DFT results

compound	space group	functional	result
platinum(II) sulfate	P4<sub>2</sub>/m, tetragonal	r2SCAN	ρ<sub>calc</sub> 5.87 g/cm3; formation energy with respect to competing phases -32 meV per atom; cohesion energy 4.32 eV atom⁻¹
Li1 Mg1 Sb1	P4<sub>2</sub>/mmc, tetragonal	r2SCAN	magnetic moment per atom 0.00 μ_B/atom
As1 Li1 Mg4 Sb2	R-3m, rhombohedral	r2SCAN	hole effective mass in the heaviest direction 1.28 m₀; DOS effective mass m<sub>d</sub>* for holes 1.68 m₀; vertical energy spacing from the valence band edge to the next band below 0.04 eV; closest approach in energy of the top valence band to the next lower band around the VBM 0.00 eV; N<sub>v</sub>*K* (electrons) 6.5
Br1 Cl1 Hg1 O2	P1, triclinic	r2SCAN	atomic volume 24.0 A^3/atom